amorphous HfO2 covered by Sb3Au | r2SCAN (remark: a learned potential made the glass; this method failed a lab check: effective work function on HfO₂) | effective work function 4.53 eV
amorphous HfO2 covered by MoOs | r2SCAN (remark: a learned potential made the glass; this method failed a lab check: effective work function on HfO₂) | effective work function 4.03 eV
amorphous ZrO2 covered by Zn | r2SCAN (remark: a learned potential made the glass; this method failed a lab check: effective work function on HfO₂) | effective work function 4.01 eV
amorphous SiO2 covered by Pt3Ta | r2SCAN (remark: a learned potential made the glass) | effective work function 4.77 eV | work function of the parted electrode 4.92 eV | unrelaxed work of separation 0.660 J/m²
amorphous SiO2 covered by Ca3Al | r2SCAN (remark: a learned potential made the glass) | effective work function 2.89 eV | work function of the parted electrode 2.76 eV
amorphous ZrO2 covered by Pt3Zr | r2SCAN (remark: a learned potential made the glass; this method failed a lab check: effective work function on HfO₂) | effective work function 4.55 eV
CoTi on amorphous Al2O3 | r2SCAN (remark: a learned potential made the glass; this method failed a lab check: effective work function on HfO₂) | effective work function 3.83 eV
amorphous HfO2 covered by Rh3Al | r2SCAN (remark: a learned potential made the glass; this method failed a lab check: effective work function on HfO₂) | effective work function 4.52 eV
OsSb on amorphous ZrO2 | r2SCAN (remark: a learned potential made the glass; this method failed a lab check: effective work function on HfO₂) | effective work function 4.75 eV
amorphous ZrO2 covered by Ti3Al | r2SCAN (remark: a learned potential made the glass; this method failed a lab check: effective work function on HfO₂) | effective work function 3.74 eV
Ir3Sc on amorphous Al2O3 | r2SCAN (remark: a learned potential made the glass; this method failed a lab check: effective work function on HfO₂) | effective work function 4.21 eV
amorphous Al2O3 covered by CoRh | r2SCAN (remark: a learned potential made the glass; this method failed a lab check: effective work function on HfO₂) | effective work function 4.83 eV